When the (110) surface of Hf-Zr-Co-Ni compound HfZrCoNi (Amm2, No. 38) (7.6 Å thick film) is calculated with mBEEF (remark: doubtful: it includes the strain energy of another functional's geometry), the surface energy σ is 1.9 J/m2.

When the Au-Bi-In compound Au3Bi3In2 (Pmmm, No. 47) is calculated with HSE06, the V/N is 24 Å³/atom.

We ran HSE06 on the (101) surface of Y-Sc-Ag compound Y3ScAg2 (P4/mmm, No. 123) (10.2 Å thick film) and found that its workfunction is 3.4 eV.

When the (110) surface of Ni-Au-Zn compound NiAu4Zn3 (P4/mmm, No. 123) (8.8 Å thick film) is calculated with AM05 (remark: doubtful), the N(E) within ~0.2 eV of EF is 0.403 states/eV per atom.

When a Sb-on-Mg substitution (SbMg) in Mg2C3 (magnesium carbide) (C2/m, No. 12) (1 in every 24 substituted) is calculated with PBEsol, the calculated width of the largest electronic gap close to EF is 1.205 eV and the calculated energy separation between the highest filled and lowest empty states is 0.000 eV.

When Zn substituting for Sn (site 1 of 2) in AuAg12Sn3 (Amm2) (1 in 6) is calculated with SOGGA, the N(E) within ~0.4 eV of EF is 0.302 states/eV per atom.

When the (10-10) surface of V-Au compound V6Au (R-3, No. 148) (16.1 Å thick film) is calculated with HSE06, the calculated band gap Eg is 0.0 eV.

When a neutral Hg monovacancy (VHg) in HgS3TeZn3 (Cm, No. 8) (32-atom supercell, referenced to the pure elements) is calculated with r2SCAN (remark: doubtful), the defect formation energy is 0.4 eV.

When the (110) surface of Mg-Ir compound MgIr4 (I4/m, No. 87) (4.3 Å thick film) is calculated with r2SCAN+rVV10, the N(E) within ~0.2 eV of EF is 0.922 states/eV per atom.

When the (110) surface of V-W compound V3W5 (P4/mmm, No. 123) (10.9 Å thick film) is calculated with HSE06 (remark: doubtful: it includes the strain energy of another functional's geometry), the surface energy σ is 3.5 J/m2.

We ran r2SCAN on AcI2O4Sr2Y (Amm2, No. 38) and found that its mass density is 5.491 g/cm3, its nearest-neighbor distance averaged over all atoms is 2.573 Å, its cell length a is 5.966 Å, its unit-cell edge length b is 5.964 Å, its lattice parameter c is 13.75 Å and its mean nearest-neighbour (NN) distance of actinium for a coordination number of 4 is 2.409 Å.

When BrF3PdRb2 (Amm2, No. 38) is calculated with PBEsol, the lowest zone-centre optic mode frequency (negative when imaginary) is 48.79 cm-1.

When a Sb-on-Se substitution (SbSe) in Al2HgSeTe3 (P1, No. 1) (1 in every 5 substituted) is calculated with r2SCAN+rVV10 (remark: doubtful: it includes the strain energy of another functional's geometry), the ΔE_sub is 2.1 eV.

When the (11-20) surface of BaCeN2 (barium cerium nitride) (P6_3/mmc, No. 194) (7.3 Å thick film) is calculated with HSE06, the VBM depth below vacuum is 2.3 eV.

When the (100) surface of WAlO4 (tungsten aluminum oxide) (Cmmm, No. 65) (9.5 Å thick film) is calculated with r2SCAN, the nearest-neighbor distance averaged over all atoms is 1.836 Å, the z_max − z_min of the slab's atomic positions is 9.038 Å and the minimum atomic pair distance r_min is 1.690 Å.

We ran r2SCAN-L on Sn substituting for In (site 1 of 2) in Pd12CuIn3 (P4/mmm) (1 in 6) and found that its N(E) within ~0.4 eV of EF is 0.746 states/eV per atom.

When LiTaCoGa (F-43m) is calculated with r2SCAN (remark: doubtful), the average electron effective mass is 3.12 mₑ.

We ran HISS on a neutral Ge-on-Ni antisite (4-fold site) in Y2Ni3IrGe4 (P-4m2) (30-atom cell) and found that its N(E) within ~0.4 eV of EF is 0.300 states/eV per atom.

We ran r2SCAN on a Cu-on-Ni substitution (CuNi) in Pt-Ni-Zn compound Pt2NiZn (P4/mmm, No. 123) (1 in every 8 substituted) and found that its N(E) within ~0.4 eV of EF is 0.624 states/eV per atom, its spin polarization near the Fermi level is -39.87 %, its total spin magnetic moment of the cell is 8.75 μ_B and its maximum spin magnetic moment on a single atom is 0.952 μ_B.

When V substituting for Ta (3-fold site) in Ta3AlC2 (P63/mmc) (1 in 24) is calculated with r2SCAN, the ΔE_sub is 0.2 eV.

We ran r2SCAN on a (100)-oriented zircon-type O4VYb surface (3.5 Å thick film) (remark: doubtful) and found that its CBM depth below vacuum is 6.8 eV.

When Se substituting for N (site 3 of 3) in Y2C3N6 (C2/m) (1 in 18) is calculated with PBEsol, the ΔE_sub is 3.9 eV.

We ran r2SCAN+SOC on BaPt2InSn (P-1) and found that its N(E) within ~0.4 eV of EF is 0.525 states/eV per atom.

When the Ba-Ag-Zn compound Ba3Ag2Zn4 (C2/m, No. 12) is calculated with PET-OMAD-S (machine-learned potential) (remark: without LO-TO splitting), the ω_max(Γ) is 159 cm-1.

When an Al-on-Rh substitution (AlRh) in L12 Rh3Ta (Al doping level: 16.7%) is calculated with r2SCAN, the doped-site bond distance d_avg, averaged over the 12 nearest neighbours is 2.746 Å and the relative change in mean atomic volume is 1.114 %.

We ran HSE06 on Ta5Nb2MoC8 (tantalum niobium molybdenum carbide) (Pm, No. 6) (remark: doubtful: it includes the strain energy of another functional's geometry) and found that its formation energy per atom is -0.2 eV atom⁻¹.

When SrCo4O8 (strontium cobalt oxide) (R-3m, No. 166) is calculated with PBEsol, the N(E) within ~0.4 eV of EF is 0.748 states/eV per atom, the spin polarization near the Fermi level is -47.56 % and the maximum spin magnetic moment on a single atom is 0.410 μ_B.

We ran OFR2 on the (010) surface of PdAuBi4 (P21/c) (13.6 Å film) and found that its workfunction is 4.0 eV.

We ran PBEsol on YSc2N3 (yttrium scandium nitride) (P2_1/m, No. 11) and found that its bulk elastic modulus is 193 GPa.

We ran SG4 on the Ca-Zn-Sn compound CaZn2Sn2 (Fmmm, No. 69) and found that its calculated band gap Eg is 0.0 eV.

When a (10-10) film of Sc-Pt compound Sc3Pt2 (approximately 12 Å thick, with Pd on the outermost Pt sites) is calculated with vdW-DF3-opt2, the workfunction is 3.9 eV.

When Cl substituting for O (next to 1 Cr) in CrIn2SbO8 (Cmmm) (1 in 16) is calculated with r2SCAN+rVV10, the total spin magnetic moment of the cell is 3 μ_B and the maximum spin magnetic moment on a single atom is 1.674 μ_B.